- NiNa2O2 (space group Immm): r²SCAN+U elastic shear modulus 28 GPa, Young's modulus 75 GPa
- SrCuO2 (space group Cmcm): r²SCANh maximum local moment m_max 0.62 μB, saturation magnetization 0.00 T
- VLiK2O4 (space group P21/c), temperature: 300: DFT-r2SCAN κL along the highest-κ direction at room temperature (r2SCAN, BTE) 0.87 W/m·K, average LTC at room temperature excluding isotope scattering, from r2SCAN Boltzmann transport calculations 0.79 W/m·K, Γ_4ph/Γ_total of heat-carrying phonons at room temperature (r2SCAN, BTE) 27.0 %, Λ50 at room temperature (phonon BTE, r2SCAN) 2.4 nm, lattice contribution to the thermal conductivity along a at room temperature (Boltzmann transport, r2SCAN functional) 0.86 W/m·K, lattice thermal conductivity along the b axis at room temperature (BTE, r2SCAN) 0.87 W/m·K
- Sn3Ge (space group P2/c): DFT-r2SCAN net magnetization 0.00 μB per atom
- YZrRu (space group Pnma), spin-orbit: if heavy: DFT-r2SCAN minimum over directions of the phonon-limited resistivity ρ at room temperature (r2SCAN, with SOC correction if any) 59.33 μΩ·cm, ratio of worst-direction to best-direction resistivity in r2SCAN, after any SOC correction 3.13, phonon-limited resistivity at 77 K from the Ziman formula (r2SCAN, including any spin-orbit correction) 18.78 μΩ·cm, phonon-limited TCR at room temperature (r2SCAN, including any SOC correction) 0.347 % per K, Drude relaxation time at room temperature (r2SCAN, with any spin-orbit correction) 6.3 fs, ħω_p (r2SCAN, incl. any SOC correction) 2.88 eV
- BiTa2Hf (space group Cmcm): r²SCAN, intrinsic part, bands filled at 300 K spin Hall conductivity (r2SCAN) -618 ħ/e S/cm, unconventional spin Hall conductivity (r²SCAN, spin polarisation along the spin flow) 392 ħ/e S/cm
- NbMgSc3P5 (space group P63mc), (10-17) face: DFT-r2SCAN γ_surf 1.30 J m-2
- Mo2U2C3 (space group C2/m): DFT-r2SCAN bulk elastic modulus 147 GPa
- Ga2OF4 (space group P-1): BSE on r²SCAN linear dichroism at the O 1s absorption edge 3.02 Mb, BSE core-exciton binding energy of the first O K-edge peak -0.3 eV
- Cu4SiS5 (space group I-4): r²SCAN, for the best-conducting or the mean polarisation lowest plasmon resonance energy (max-conductivity or avg. polarization) 1.67 eV
- TlLiS (space group P4/nmm): DFT-HSE06 theoretical band gap 1.59 eV
- MoWTe4 (space group P-6m2), carriers: holes: a thermal average over PBEsol's bands (fitted to HSE06's, with spin-orbit coupling) hole conductivity effective mass (HSE06 bands) 0.578 m0
- MgAg2GeTe4 (space group I-42m), temperature: 600, bands: hse06, carriers: electrons, doping: 19: AMSET without the carriers' screening of phonons (r²SCAN's bands fitted to HSE06's, with spin-orbit coupling) thermoelectric power from AMSET for 10¹⁹ electrons/cm³ at 600 K -213 μV/K
- Hf2IrAl3 (space group P21/m), (001) surface: DFT-r2SCAN γ_surf 1.75 J m-2
- Mo3C2 (space group Pmn21): DFT-r2SCAN net magnetization 0.00 μB per atom
- Cd2Te3O8 (space group C2), (001) face: DFT-r2SCAN IP 6.45 eV